Calculated properties

## lithium oxide (LiO2) [I4/mmm]
optB86b-vdW results
net magnetic moment μ: 0.00 μ_B/atom

## titanium niobium sulfide (TiNbS2) [P-6m2]
DFT (r2SCAN) results
net magnetic moment μ: 0.00 μ_B/atom

## intermetallic Zn3Ga2Al [P63/mmc]
DFT (r2SCAN) results
net magnetic moment μ: 0.00 μ_B/atom

## thallium barium tin telluride (Tl2BaSnTe4) [I-42m]
r²SCAN+rVV10 results
net magnetic moment μ: 0.00 μ_B/atom

## LaGe2O5F [Cm]
DFT (r2SCAN) results
net magnetic moment μ: 0.00 μ_B/atom

## SrMgSi [Pnma]
r²SCAN+rVV10 results
net magnetic moment μ: 0.00 μ_B/atom

## intermetallic BaCu [P63/mmc]
DFT (r2SCAN) results
net magnetic moment μ: 0.00 μ_B/atom

## LiBa2NF2 [Immm]
DFT (r2SCAN) results
net magnetic moment μ: 0.00 μ_B/atom

## LiTaH4 [I41/amd]
DFT (r2SCAN) results
net magnetic moment μ: 0.00 μ_B/atom

## barium tantalum nitride (BaTaN2) [P4/nmm]
DFT (r2SCAN) results
net magnetic moment μ: 0.10 μ_B/atom

## potassium sulfide (K3S2) [Immm]
r²SCAN+rVV10 results
net magnetic moment μ: 0.00 μ_B/atom

## NaOsAlH6 [R3]
DFT (r2SCAN) results
net magnetic moment μ: 0.00 μ_B/atom

## actinium carbide (AcC6) [P6/mmm]
DFT (r2SCAN) results
net magnetic moment μ: 0.00 μ_B/atom

## Rb2ZnTiO4 [P21]
DFT (r2SCAN) results
net magnetic moment μ: 0.00 μ_B/atom

## intermetallic Li3Pd2Au [P-3m1]
DFT (r2SCAN) results
net magnetic moment μ: 0.00 μ_B/atom

## VSb [Cmcm]
r²SCAN+rVV10 results
net magnetic moment μ: 0.00 μ_B/atom

## potassium tantalum fluoride (KTaF6) [P42/mcm]
r²SCAN+rVV10 results
net magnetic moment μ: 0.00 μ_B/atom

## zirconium telluride (Zr3Te) [I-4]
r²SCAN+rVV10 results
net magnetic moment μ: 0.00 μ_B/atom

## copper zinc rhodium oxide (CuZn2RhO4) [R-3m]
DFT (r2SCAN) results
net magnetic moment μ: 0.00 μ_B/atom

## LaSb2O4I [P4/mmm]
r²SCAN+rVV10 results
net magnetic moment μ: 0.00 μ_B/atom

## thorium platinum telluride (Th2Pt3Te) [P4mm]
DFT (r2SCAN) results
net magnetic moment μ: 0.00 μ_B/atom

## tetragonal CaCl2
hybrid DFT (HSE06) results
net magnetic moment μ: 0.00 μ_B/atom

## lithium thallium aluminum telluride (LiTlAl2Te4) [I422]
r²SCAN+rVV10 results
net magnetic moment μ: 0.00 μ_B/atom

## sodium mercury phosphide (Na4HgP2) [R-3m]
hybrid DFT (HSE06) results
net magnetic moment μ: 0.00 μ_B/atom